Calculated properties

Compound; Symmetry; Case; Method; Volume [Å³ per atom]
InAg3P2O8; #12; biaxial ε∥ = -1.5%, (001) plane; DFT (PBEsol); 12.6